crystal & method & remark & result \\
\hline
single niobium adatom at a close-packed step of W(110) & RPBE & the same calculation in r2SCAN+rVV10 missed its lab check on barriers & upper-terrace diffusion barrier (hopping) 0.647 eV; edge-diffusion activation barrier at the lower step edge (hop mechanism) 0.681 eV; hopping barrier for interlayer transport down the step, measured from the upper-edge site 1.813 eV; Ehrlich–Schwöbel barrier via hopping (saddle-point energy at the step minus that on the terrace) 1.619 eV; step-descent barrier by exchange, from the upper step edge 1.356 eV; E$_{ES}$ (exchange), descent saddle relative to terrace saddle 1.162 eV \\
single Ir adatom at a type-A step edge (square microfacet) of Ti(0001) & RPBE & the same calculation in r2SCAN+rVV10 missed its lab check on barriers; the adatom is metastable, as it's lower once it enters or rearranges the surface & upper-terrace diffusion barrier (hopping) 0.302 eV; edge-diffusion activation barrier at the lower step edge (hop mechanism) 0.504 eV; step-descent barrier by exchange, from the upper step edge 0.583 eV; E$_{ES}$ (exchange), descent saddle relative to terrace saddle 0.153 eV \\
isolated Ta(ads) at step B (triangular microfacet) of Ru(0001) & RPBE & the same calculation in r2SCAN+rVV10 missed its lab check on barriers & upper-terrace diffusion barrier (hopping) 0.484 eV; edge-diffusion activation barrier at the lower step edge (hop mechanism) 0.636 eV; hopping barrier for interlayer transport down the step, measured from the upper-edge site 0.364 eV; Ehrlich–Schwöbel barrier via hopping (saddle-point energy at the step minus that on the terrace) 0.080 eV; step-descent barrier by exchange, from the upper step edge 0.488 eV; E$_{ES}$ (exchange), descent saddle relative to terrace saddle 0.204 eV \\
a single W adatom at a close-packed step of Nb(110) & PBEsol & the same calculation in r2SCAN+rVV10 missed its lab check on barriers; the adatom is metastable, as it's lower once it enters or rearranges the surface & upper-terrace diffusion barrier (hopping) 0.479 eV; edge-diffusion activation barrier at the lower step edge (hop mechanism) 0.509 eV; hopping barrier for interlayer transport down the step, measured from the upper-edge site 1.980 eV; Ehrlich–Schwöbel barrier via hopping (saddle-point energy at the step minus that on the terrace) 1.270 eV; step-descent barrier by exchange, from the upper step edge 0.096 eV; E$_{ES}$ (exchange), descent saddle relative to terrace saddle -0.613 eV \\